Relaxed structures from a DFT study of Cu on Ga's site next to Si on As's site in GaAs (F-43m)

They can include metastable forms and reference structures, such as a clean host or a free molecule. Learned potentials proposed many of the starting structures, and made any amorphous part.

A periodic cell (As127CuGa127Si, charge -1), relaxed in DD-r2SCAN (8.6% exact exchange):
256
Lattice="-11.3151 11.3151 11.3151 11.3151 -11.3151 11.3151 11.3151 11.3151 -11.3151" pbc="T T T"
Cu 11.252 11.253 -11.252
Ga 11.363 8.546 -8.546
Ga 8.546 11.364 -8.546
As 7.077 7.077 -7.077
As 12.732 7.093 -7.093
As 9.919 9.92 -7.107
As 7.093 12.732 -7.093
Ga 5.657 5.658 -5.658
Ga 11.317 5.673 -5.673
Ga 8.502 8.502 -5.683
Ga 5.673 11.318 -5.673
As 12.728 4.252 -4.251
As 9.896 7.077 -4.253
As 7.076 9.897 -4.253
As 4.251 12.728 -4.251
As 7.053 4.234 -4.234
As 4.234 7.054 -4.234
Ga 5.622 2.815 -2.815
Ga 11.314 2.834 -2.833
Ga 16.983 2.822 -2.822
Ga 2.814 5.623 -2.815
Ga 8.478 5.656 -2.835
Ga 14.145 5.656 -2.828
Ga 5.656 8.478 -2.835
Ga 11.314 8.487 -2.834
Ga 2.833 11.315 -2.833
Ga 8.486 11.314 -2.834
Ga 5.655 14.146 -2.828
Ga 2.821 16.984 -2.822
As 7.063 1.411 -1.411
As 12.729 1.416 -1.416
As 18.405 1.417 -1.417
As 4.191 4.191 -1.381
As 9.897 4.245 -1.419
As 15.559 4.242 -1.415
As 1.411 7.063 -1.411
As 7.056 7.056 -1.414
As 12.728 7.073 -1.417
As 4.244 9.898 -1.419
As 9.896 9.896 -1.416
As 1.415 12.73 -1.416
As 7.072 12.728 -1.417
As 4.241 15.56 -1.415
As 1.417 18.406 -1.417
Si 1.331 1.332 -1.332
Ga 5.64 -0.004 0.004
Ga 11.315 -0.001 0.002
Ga 16.988 0.009 -0.009
Ga 2.73 2.73 0.035
Ga 8.48 2.827 -0.005
Ga 14.147 2.827 0
Ga -0.005 5.641 0.004
Ga 5.629 5.629 -0.001
Ga 11.313 5.657 -0.003
Ga 2.826 8.481 -0.005
Ga 8.477 8.478 -0.003
Ga -0.002 11.315 0.002
Ga 5.657 11.314 -0.003
Ga 11.313 11.314 0
Ga 2.826 14.148 0
Ga 0.008 16.989 -0.009
As 1.454 -1.333 1.333
As -1.333 1.455 1.333
As 7.069 -1.416 1.416
As 12.731 -1.419 1.419
As 18.422 -1.395 1.395
As 4.253 1.415 1.439
As 9.898 1.413 1.411
As 15.563 1.412 1.413
As 7.07 4.241 1.414
As 12.728 4.24 1.41
As 1.415 4.254 1.439
As -1.417 7.069 1.416
As 4.24 7.071 1.414
As 9.899 7.071 1.412
As 1.412 9.899 1.411
As 7.071 9.9 1.412
As -1.42 12.731 1.419
As 4.239 12.729 1.41
As 1.412 15.564 1.413
As -1.396 18.422 1.395
Ga 5.659 -2.834 2.835
Ga 11.317 -2.837 2.838
Ga 16.998 -2.813 2.813
Ga 2.841 -0.028 2.828
Ga 8.484 -0.003 2.828
Ga 14.149 -0.001 2.828
Ga -0.028 2.842 2.828
Ga 5.663 2.825 2.835
Ga 11.314 2.824 2.824
Ga 16.973 2.834 2.83
Ga -2.835 5.66 2.835
Ga 2.824 5.663 2.835
Ga 8.483 5.655 2.824
Ga 14.141 5.655 2.825
Ga -0.004 8.485 2.828
Ga 5.655 8.484 2.824
Ga 11.311 8.487 2.831
Ga -2.838 11.318 2.838
Ga 2.823 11.315 2.824
Ga 8.486 11.312 2.831
Ga -0.001 14.149 2.828
Ga 5.654 14.142 2.825
Ga -2.814 16.998 2.813
Ga 2.833 16.974 2.83
As 7.077 -4.247 4.247
As 9.903 -1.415 4.244
As 15.567 -1.418 4.239
As 1.417 1.417 4.225
As 12.731 1.413 4.242
As 4.243 4.244 4.244
As 9.899 4.236 4.236
As 15.555 4.243 4.245
As -4.248 7.077 4.247
As 7.068 7.068 4.238
As 12.727 7.065 4.236
As -1.416 9.903 4.244
As 4.235 9.9 4.236
As 9.899 9.899 4.246
As 1.413 12.732 4.242
As 7.064 12.728 4.236
As -1.419 15.568 4.239
As 4.243 15.556 4.245
As 12.728 -4.259 4.259
As 4.258 -1.419 4.26
As 7.078 1.413 4.251
As -1.419 4.259 4.26
As 1.412 7.079 4.251
As -4.259 12.729 4.259
Ga 0.008 0.009 5.641
Ga 2.821 2.822 5.647
Ga 11.311 5.65 5.649
Ga 5.649 11.312 5.649
Ga 5.658 -5.66 5.661
Ga 11.315 -5.686 5.686
Ga 2.833 -2.83 5.657
Ga 8.49 -2.831 5.66
Ga 14.15 -2.837 5.659
Ga 5.666 -0.003 5.666
Ga 11.318 -0.001 5.658
Ga -2.83 2.834 5.657
Ga 8.49 2.826 5.66
Ga 14.142 2.831 5.66
Ga -5.661 5.659 5.661
Ga -0.004 5.666 5.666
Ga 5.654 5.655 5.656
Ga -2.832 8.491 5.66
Ga 2.826 8.49 5.66
Ga 8.48 8.481 5.655
Ga 14.139 8.48 5.652
Ga -5.686 11.316 5.686
Ga -0.002 11.318 5.658
Ga 11.31 11.311 5.675
Ga 2.83 14.143 5.66
Ga 8.48 14.14 5.652
Ga -2.837 14.15 5.659
As 7.071 -7.072 7.072
As 12.696 -7.124 7.124
As 4.243 -4.244 7.075
As 9.901 -4.244 7.075
As 1.412 -1.413 7.067
As 7.079 -1.415 7.079
As 12.733 -1.417 7.07
As -1.414 1.412 7.067
As 4.241 1.415 7.07
As 9.905 1.414 7.076
As -4.245 4.243 7.075
As 1.414 4.242 7.07
As 7.07 4.241 7.072
As 12.73 4.245 7.073
As -7.072 7.072 7.072
As -1.416 7.08 7.079
As 4.24 7.071 7.072
As 9.896 7.055 7.056
As -4.245 9.902 7.075
As 1.413 9.905 7.076
As 7.055 9.896 7.056
As 12.73 9.876 7.061
As -7.125 12.697 7.124
As -1.418 12.734 7.07
As 4.244 12.73 7.073
As 9.875 12.73 7.061
Ga 8.48 -5.652 8.491
Ga 5.654 -2.825 8.489
Ga 11.32 -2.834 8.489
Ga 2.826 0 8.483
Ga 8.49 0 8.491
Ga 0 2.827 8.483
Ga 5.655 2.828 8.485
Ga 11.315 2.833 8.489
Ga -2.826 5.655 8.489
Ga 2.827 5.656 8.485
Ga 8.485 5.659 8.482
Ga -5.652 8.48 8.491
Ga -0.001 8.491 8.491
Ga 5.658 8.485 8.482
Ga 11.287 8.488 8.473
Ga -2.835 11.32 8.489
Ga 2.832 11.316 8.489
Ga 8.487 11.287 8.473
Ga 11.28 -8.585 8.585
Ga -8.586 11.281 8.585
As 9.875 -7.061 9.9
As 7.064 -4.236 9.903
As 4.239 -1.41 9.901
As 9.903 -1.416 9.903
As 1.415 1.416 9.901
As 7.072 1.417 9.902
As -1.41 4.24 9.901
As 9.901 4.248 9.903
As 4.251 4.252 9.902
As -4.237 7.065 9.903
As 1.416 7.073 9.902
As 7.092 7.093 9.898
As -7.062 9.876 9.9
As -1.417 9.904 9.903
As 4.248 9.902 9.903
As 9.982 9.982 9.86
Ga 8.487 -8.473 11.343
Ga 5.649 -5.649 11.318
Ga 2.823 -2.824 11.316
Ga 8.486 -2.83 11.318
Ga 5.657 0.003 11.316
Ga -2.825 2.824 11.316
Ga 2.833 2.834 11.315
Ga 8.486 2.834 11.316
Ga -5.65 5.65 11.318
Ga 0.002 5.657 11.316
Ga 5.673 5.673 11.313
Ga -8.474 8.488 11.343
Ga -2.831 8.487 11.318
Ga 2.834 8.487 11.316
Ga 8.546 8.546 11.266
As 7.055 -7.056 12.734
As 4.235 -4.236 12.731
As 1.412 -1.411 12.732
As 7.071 -1.412 12.73
As -1.412 1.413 12.732
As 4.244 1.419 12.732
As -4.236 4.236 12.731
As 1.418 4.245 12.732
As 7.076 4.253 12.734
As -7.057 7.056 12.734
As -1.412 7.071 12.73
As 4.252 7.077 12.734
Ga 5.655 -2.824 14.146
Ga 2.826 0.005 14.15
Ga 0.005 2.827 14.15
Ga -2.825 5.655 14.146
Ga 5.656 2.835 14.152
Ga 2.835 5.656 14.152
As 4.24 -1.413 15.56
As 1.411 1.411 15.567
As -1.414 4.241 15.56
As 4.234 4.234 15.577
Ga 2.814 2.815 17.008

A periodic cell (As127CuGa127Si, charge -2, net moment 1 μB), relaxed in DD-r2SCAN (8.6% exact exchange):
256
Lattice="-11.3151 11.3151 11.3151 11.3151 -11.3151 11.3151 11.3151 11.3151 -11.3151" pbc="T T T"
Cu 11.291 11.291 -11.291
Ga 11.374 8.536 -8.536
Ga 8.535 11.375 -8.536
As 7.078 7.079 -7.078
As 12.73 7.079 -7.079
As 9.913 9.914 -7.106
As 7.079 12.73 -7.079
Ga 5.662 5.662 -5.662
Ga 11.322 5.665 -5.665
Ga 8.504 8.505 -5.684
Ga 5.665 11.322 -5.665
As 9.899 7.077 -4.252
As 7.076 9.899 -4.252
As 7.061 4.239 -4.239
As 12.729 4.244 -4.244
As 4.239 7.062 -4.239
As 4.244 12.73 -4.244
Ga 5.626 2.825 -2.825
Ga 11.315 2.83 -2.829
Ga 16.991 2.817 -2.817
Ga 2.825 5.627 -2.825
Ga 8.482 5.66 -2.837
Ga 14.148 5.654 -2.826
Ga 5.659 8.483 -2.837
Ga 11.316 8.488 -2.837
Ga 2.829 11.315 -2.829
Ga 8.487 11.317 -2.836
Ga 5.653 14.149 -2.826
Ga 2.817 16.991 -2.817
As 7.058 1.413 -1.413
As 12.731 1.414 -1.414
As 18.412 1.414 -1.414
As 4.213 4.213 -1.388
As 9.897 4.244 -1.418
As 15.563 4.241 -1.414
As 1.413 7.059 -1.413
As 7.066 7.067 -1.415
As 12.729 7.073 -1.416
As 4.243 9.897 -1.418
As 9.9 9.9 -1.417
As 1.413 12.731 -1.414
As 7.072 12.729 -1.416
As 4.24 15.564 -1.414
As 1.413 18.413 -1.414
Si 1.329 1.329 -1.329
Ga 5.63 -0.003 0.003
Ga 11.314 -0.001 0.001
Ga 16.997 0.005 -0.005
Ga 2.736 2.737 -0.026
Ga 8.476 2.826 -0.006
Ga 14.15 2.826 0.001
Ga -0.004 5.63 0.003
Ga 5.639 5.64 -0.012
Ga 11.313 5.657 -0.002
Ga 2.825 8.476 -0.006
Ga 8.483 8.483 -0.004
Ga -0.001 11.315 0.001
Ga 5.656 11.313 -0.002
Ga 2.826 14.151 0.001
Ga 0.005 16.998 -0.005
As 1.413 -1.349 1.349
As -1.35 1.413 1.349
As 7.066 -1.415 1.415
As 12.732 -1.415 1.415
As 18.42 -1.401 1.402
As 4.238 1.419 1.425
As 9.896 1.413 1.411
As 15.566 1.413 1.413
As 1.419 4.238 1.425
As 7.067 4.241 1.412
As 12.729 4.24 1.411
As -1.415 7.066 1.415
As 4.24 7.067 1.412
As 9.899 7.072 1.413
As 1.412 9.897 1.411
As 7.071 9.9 1.413
As -1.416 12.733 1.415
As 4.24 12.729 1.411
As 1.413 15.567 1.413
As -1.402 18.421 1.402
Ga 5.657 -2.835 2.835
Ga 11.319 -2.832 2.832
Ga 16.998 -2.81 2.811
Ga 2.825 -0.037 2.807
Ga 8.481 -0.005 2.828
Ga 14.151 0.002 2.827
Ga -0.038 2.826 2.807
Ga 5.651 2.816 2.824
Ga 11.313 2.824 2.824
Ga 16.976 2.835 2.833
Ga -2.835 5.657 2.835
Ga 2.815 5.652 2.824
Ga 8.48 5.653 2.823
Ga 14.139 5.658 2.829
Ga -0.005 8.482 2.828
Ga 5.652 8.481 2.823
Ga 11.31 8.487 2.834
Ga -2.832 11.32 2.832
Ga 2.824 11.313 2.824
Ga 8.487 11.31 2.834
Ga 5.657 14.14 2.829
Ga 0.001 14.152 2.827
Ga -2.811 16.999 2.811
Ga 2.834 16.976 2.833
As 7.077 -4.247 4.247
As 12.73 -4.248 4.248
As 9.902 -1.415 4.244
As 15.567 -1.416 4.239
As 1.413 1.414 4.218
As 7.074 1.412 4.247
As 12.731 1.414 4.243
As 4.24 4.24 4.239
As 9.898 4.237 4.237
As 15.554 4.246 4.246
As -4.248 7.077 4.248
As 1.412 7.075 4.247
As 7.067 7.068 4.238
As 12.727 7.068 4.24
As -1.416 9.902 4.244
As 4.236 9.899 4.237
As 9.9 9.9 4.249
As -4.249 12.73 4.248
As 1.413 12.732 4.243
As 7.067 12.727 4.24
As -1.416 15.567 4.239
As 4.245 15.555 4.246
As 4.253 -1.416 4.253
As -1.417 4.253 4.254
Ga 0.005 0.005 5.633
Ga 2.817 2.817 5.639
Ga 5.663 -5.664 5.664
Ga 11.327 -5.675 5.675
Ga 2.834 -2.833 5.654
Ga 8.492 -2.834 5.663
Ga 14.152 -2.833 5.656
Ga 5.662 -0.007 5.661
Ga 11.317 -0.002 5.659
Ga -2.833 2.835 5.654
Ga 8.486 2.825 5.657
Ga 14.141 2.834 5.662
Ga -5.665 5.664 5.664
Ga -0.008 5.663 5.661
Ga 5.65 5.651 5.652
Ga 11.307 5.654 5.653
Ga -2.835 8.493 5.663
Ga 2.824 8.487 5.657
Ga 8.48 8.48 5.658
Ga 14.13 8.492 5.663
Ga -5.676 11.327 5.675
Ga -0.002 11.318 5.659
Ga 5.654 11.308 5.653
Ga 11.312 11.312 5.685
Ga 2.833 14.141 5.662
Ga 8.491 14.131 5.663
Ga -2.833 14.152 5.656
As 7.076 -7.075 7.075
As 12.703 -7.102 7.102
As 4.245 -4.245 7.075
As 9.902 -4.248 7.075
As 1.413 -1.413 7.064
As 7.078 -1.416 7.078
As 12.732 -1.418 7.071
As -1.414 1.413 7.064
As 4.24 1.414 7.067
As 9.904 1.414 7.075
As -4.246 4.246 7.076
As 1.413 4.241 7.067
As 7.069 4.24 7.07
As 12.728 4.249 7.075
As -7.075 7.077 7.075
As -1.417 7.079 7.078
As 4.239 7.07 7.07
As 9.898 7.062 7.062
As -4.249 9.903 7.075
As 1.414 9.904 7.075
As 7.061 9.899 7.062
As 12.734 9.89 7.077
As -7.102 12.704 7.102
As -1.418 12.733 7.071
As 4.248 12.729 7.075
As 9.889 12.734 7.077
Ga 8.491 -5.663 8.5
Ga 5.657 -2.828 8.491
Ga 11.321 -2.839 8.489
Ga 2.826 -0.001 8.48
Ga 8.49 -0.002 8.491
Ga -0.002 2.826 8.48
Ga 5.653 2.826 8.482
Ga 11.313 2.836 8.489
Ga -2.829 5.658 8.491
Ga 2.825 5.654 8.482
Ga 8.482 5.661 8.48
Ga -5.664 8.492 8.5
Ga -0.002 8.491 8.491
Ga 5.661 8.482 8.48
Ga 11.277 8.508 8.49
Ga -2.839 11.321 8.489
Ga 2.835 11.314 8.489
Ga 8.508 11.278 8.49
Ga 11.34 -8.578 8.579
Ga -8.579 11.341 8.579
As 9.889 -7.077 9.896
As 7.067 -4.24 9.903
As 4.24 -1.411 9.901
As 9.904 -1.418 9.903
As 1.414 1.414 9.899
As 7.072 1.417 9.901
As -1.411 4.24 9.901
As 4.244 4.244 9.901
As 9.901 4.252 9.902
As -4.241 7.068 9.903
As 1.416 7.073 9.901
As 7.079 7.079 9.9
As -7.077 9.89 9.896
As -1.419 9.904 9.903
As 4.251 9.902 9.902
As 9.965 9.966 9.902
Ga 5.654 -5.652 11.322
Ga 2.824 -2.824 11.317
Ga 8.487 -2.833 11.32
Ga -0.001 -0.001 11.315
Ga 5.656 0.003 11.317
Ga -2.825 2.824 11.317
Ga 2.829 2.83 11.315
Ga 8.487 2.837 11.314
Ga -5.653 5.654 11.322
Ga 0.002 5.657 11.317
Ga 5.665 5.665 11.308
Ga -2.834 8.487 11.32
Ga 2.836 8.488 11.314
Ga 8.535 8.536 11.256
Ga 8.508 -8.489 11.352
Ga -8.49 8.508 11.352
As 7.061 -7.062 12.732
As 4.236 -4.236 12.731
As 1.412 -1.411 12.733
As 7.071 -1.413 12.731
As -1.411 1.413 12.733
As 4.243 1.418 12.733
As -4.237 4.237 12.731
As 1.417 4.244 12.733
As 7.076 4.252 12.731
As -7.062 7.062 12.732
As -1.413 7.072 12.731
As 4.252 7.077 12.731
Ga 5.652 -2.822 14.149
Ga 5.659 2.837 14.148
Ga -2.823 5.653 14.149
Ga 2.837 5.66 14.148
Ga 2.825 0.006 14.154
Ga 0.006 2.826 14.154
As 4.24 -1.412 15.563
As 1.413 1.413 15.572
As -1.413 4.241 15.563
As 4.239 4.239 15.568
Ga 2.825 2.825 17.003

A periodic cell (As127CuGa127Si, charge -3), relaxed in DD-r2SCAN (8.6% exact exchange):
256
Lattice="-11.3151 11.3151 11.3151 11.3151 -11.3151 11.3151 11.3151 11.3151 -11.3151" pbc="T T T"
As 12.727 7.071 -7.071
As 9.903 9.904 -7.105
As 7.069 12.728 -7.071
Ga 5.667 5.668 -5.669
Ga 8.502 8.503 -5.684
Ga 14.15 8.477 -5.663
Ga 11.312 11.313 -5.69
Ga 8.476 14.151 -5.663
Ga 16.982 5.646 -5.646
Ga 5.645 16.983 -5.646
As 9.902 7.076 -4.252
As 7.075 9.903 -4.252
As 12.727 9.9 -4.254
As 9.899 12.728 -4.254
As 7.075 4.247 -4.248
As 12.731 4.239 -4.238
As 4.246 7.077 -4.248
As 15.561 7.066 -4.238
As 4.237 12.732 -4.238
As 7.065 15.562 -4.238
Ga 5.65 2.836 -2.837
Ga 11.318 2.825 -2.825
Ga 16.991 2.81 -2.803
Ga 8.49 5.664 -2.837
Ga 14.147 5.653 -2.821
Ga 5.662 8.492 -2.837
Ga 11.317 8.489 -2.837
Ga 2.824 11.319 -2.824
Ga 8.488 11.318 -2.837
Ga 5.652 14.148 -2.822
Ga 2.809 16.993 -2.803
As 1.357 1.358 -1.355
As 7.059 1.413 -1.414
As 12.734 1.411 -1.412
As 9.898 4.243 -1.415
As 15.559 4.243 -1.411
As 4.253 4.254 -1.416
As 1.412 7.06 -1.414
As 7.079 7.08 -1.417
As 12.726 7.074 -1.414
As 4.242 9.899 -1.415
As 9.902 9.903 -1.417
As 1.41 12.735 -1.412
As 7.073 12.727 -1.414
As 4.242 15.56 -1.411
Ga 2.795 2.796 -0.067
Ga 11.316 -0.001 0
Ga 17.012 0.002 0.003
Ga 8.475 2.826 -0.005
Ga 14.151 2.827 0.007
Ga 19.826 2.779 0.048
Ga 5.66 5.661 -0.012
Ga 11.312 5.658 0.003
Ga 16.972 5.654 0.013
Ga 2.825 8.477 -0.005
Ga 8.489 8.491 0
Ga -0.002 11.317 0
Ga 5.657 11.313 0.003
Ga 11.313 11.314 0.003
Ga 2.826 14.152 0.007
Ga 0.001 17.013 0.002
Ga 5.653 16.973 0.013
Ga 2.778 19.827 0.048
As 1.357 -1.355 1.359
As 7.059 -1.415 1.414
As 12.734 -1.413 1.412
As -1.357 1.358 1.359
As 4.21 1.408 1.409
As 9.895 1.41 1.41
As 15.567 1.413 1.414
As 1.407 4.212 1.409
As 7.063 4.239 1.412
As 12.728 4.243 1.416
As -1.416 7.06 1.414
As 4.238 7.064 1.412
As 9.898 7.072 1.419
As 1.409 9.896 1.411
As 7.071 9.899 1.419
As 12.725 9.902 1.421
As -1.414 12.735 1.412
As 4.242 12.729 1.416
As 9.901 12.726 1.421
As 1.412 15.568 1.414
Ga 5.65 -2.838 2.836
Ga 11.318 -2.825 2.825
Ga 16.992 -2.804 2.811
Ga 2.795 -0.068 2.797
Ga 8.476 -0.005 2.827
Ga 14.151 0.006 2.828
Ga 19.826 0.047 2.78
Ga -0.068 2.796 2.797
Ga 5.632 2.809 2.809
Ga 11.309 2.824 2.825
Ga 16.975 2.835 2.835
Ga 2.808 5.633 2.809
Ga 8.476 5.651 2.827
Ga 14.135 5.665 2.838
Ga -0.007 8.477 2.826
Ga 5.65 8.477 2.827
Ga 11.307 8.49 2.845
Ga -2.826 11.319 2.825
Ga 2.823 11.31 2.825
Ga 8.489 11.308 2.845
Ga 5.664 14.136 2.838
Ga 0.005 14.152 2.828
Ga -2.805 16.993 2.811
Ga 2.833 16.977 2.835
Ga 0.046 19.827 2.78
As 7.075 -4.249 4.248
As 12.731 -4.239 4.239
As 9.898 -1.415 4.244
As 15.559 -1.412 4.243
As 1.407 1.408 4.212
As 7.063 1.411 4.239
As 12.728 1.415 4.244
As 4.233 4.235 4.235
As 9.897 4.235 4.235
As 15.552 4.247 4.248
As 1.41 7.064 4.24
As 7.068 7.069 4.242
As -1.417 9.899 4.243
As 4.234 9.898 4.236
As -4.24 12.732 4.239
As 1.414 12.729 4.244
As -1.413 15.56 4.243
As 4.246 15.553 4.248
As 4.253 -1.416 4.255
As -1.417 4.254 4.255
As 12.725 7.075 4.253
As 9.899 9.9 4.262
As 7.074 12.726 4.253
Ga 2.808 2.809 5.634
Ga 5.647 5.648 5.649
Ga 8.49 -2.837 5.664
Ga 14.147 -2.822 5.654
Ga 5.66 -0.012 5.662
Ga 11.312 0.002 5.659
Ga 16.972 0.012 5.655
Ga 8.476 2.827 5.652
Ga 14.135 2.838 5.666
Ga -0.014 5.661 5.662
Ga 11.293 5.661 5.662
Ga -2.839 8.492 5.664
Ga 2.826 8.477 5.652
Ga 8.476 8.478 5.681
Ga 0.001 11.313 5.659
Ga 5.66 11.294 5.662
Ga -2.823 14.148 5.654
Ga 2.836 14.136 5.666
Ga 0.011 16.973 5.655
As 12.727 -7.071 7.071
As 9.902 -4.253 7.077
As 7.079 -1.418 7.081
As 12.726 -1.415 7.075
As 4.238 1.411 7.065
As 9.898 1.418 7.073
As 1.41 4.239 7.065
As 7.068 4.241 7.069
As 12.725 4.252 7.076
As -1.419 7.08 7.081
As 4.24 7.069 7.069
As 9.913 7.074 7.075
As 15.546 7.078 7.079
As -4.254 9.903 7.077
As 1.417 9.899 7.073
As 7.073 9.914 7.075
As 12.719 9.89 7.098
As -7.073 12.728 7.071
As -1.416 12.727 7.075
As 4.251 12.726 7.076
As 9.889 12.721 7.098
As 7.077 15.547 7.079
Ga 8.502 -5.685 8.504
Ga 14.15 -5.664 8.478
Ga 5.663 -2.837 8.492
Ga 11.317 -2.838 8.489
Ga 2.825 -0.005 8.477
Ga 8.49 0 8.491
Ga -0.007 2.826 8.477
Ga 5.65 2.827 8.478
Ga 11.307 2.844 8.491
Ga -2.839 5.664 8.492
Ga 2.826 5.651 8.478
Ga 8.476 5.681 8.478
Ga -5.686 8.503 8.504
Ga -0.002 8.491 8.491
Ga 5.679 8.477 8.478
Ga -2.839 11.318 8.489
Ga 2.843 11.308 8.491
Ga 11.207 8.575 8.576
Ga 8.574 11.208 8.576
As 9.903 -7.105 9.905
As 7.075 -4.253 9.904
As 4.242 -1.415 9.9
As 9.902 -1.418 9.904
As 1.409 1.41 9.897
As 7.071 1.418 9.9
As -1.417 4.243 9.9
As 4.234 4.235 9.899
As 9.899 4.261 9.901
As -4.254 7.076 9.904
As 1.417 7.072 9.9
As 7.073 7.074 9.915
As 12.719 7.097 9.891
As -7.107 9.905 9.905
As -1.419 9.903 9.904
As 4.26 9.9 9.901
As 7.096 12.72 9.891
Si 10.004 10.005 10.005
Ga 8.574 8.575 11.208
Ga 11.312 -5.691 11.314
Ga 2.824 -2.825 11.32
Ga 8.487 -2.838 11.319
Ga 5.657 0.002 11.314
Ga -2.827 2.825 11.32
Ga 2.823 2.824 11.311
Ga 8.489 2.844 11.309
Ga 0.001 5.658 11.314
Ga 5.66 5.661 11.294
Ga -2.839 8.489 11.319
Ga 2.843 8.49 11.309
Ga -5.692 11.313 11.314
Cu 11.303 11.305 11.305
As 7.069 -7.072 12.729
As 4.237 -4.239 12.733
As 7.073 -1.415 12.728
As 4.242 1.415 12.73
As -4.24 4.238 12.733
As 1.414 4.243 12.73
As 7.074 4.252 12.727
As -7.073 7.071 12.729
As -1.416 7.074 12.728
As 4.251 7.075 12.727
As 9.889 7.097 12.721
As 7.097 9.89 12.721
Ga 5.652 -2.822 14.149
Ga 5.664 2.838 14.137
Ga -2.824 5.653 14.149
Ga 2.836 5.665 14.137
Ga 8.476 -5.664 14.151
Ga 2.826 0.006 14.153
Ga 0.005 2.827 14.153
As 7.077 7.078 15.548
As 7.065 -4.239 15.563
As 4.241 -1.412 15.561
As 1.412 1.413 15.568
As -1.413 4.243 15.561
As 4.246 4.247 15.554
Ga 2.809 -2.804 16.993
Ga 0.001 0.002 17.013
Ga 5.653 0.012 16.974
Ga -2.805 2.81 16.993
Ga 2.833 2.835 16.977
Ga 0.011 5.654 16.973
Ga 2.778 0.047 19.828
Ga 0.046 2.779 19.828
